Calculated properties

## Y2Ag2MgGa2 (P-1), P-1 atomic arrangement
r2SCAN+D3(BJ)-ATM results
remark: doubtful: it includes the strain energy of another functional's geometry
energy relative to the C2/m order: 33.08 meV/atom

## CoNi5Si3 (I-4m2)
DFT (PBEsol) results
lowest optical phonon at the zone centre (negative if imaginary): 125.7 cm⁻¹